First-principles data

Cs2BiAsO4 (C2) (in the Cs2BiSbO4 lattice) was studied in HSE06, where its computed band gap equals 3.31 eV.

Sr2CaTi2O7 (I4mm) was studied in rigid-ion Morse (force field), where its elastic constant C44 equals 65.20 GPa.

Co3NiSi8 (Pm-3m) (+2% [110] uniaxial strain) was studied in PBEsol, where its volume equals 12.7 Å³/atom.

Within r2SCAN, SnSi5 (P2_1/m) ((001)-plane biaxial strain: +1%) is found to have a hole mass (harmonic mean over directions) of 0.236 m_e, an energy relative to the unstrained cell of 2.642 meV/atom and a mean in-plane stress, positive in tension of 1.867 GPa.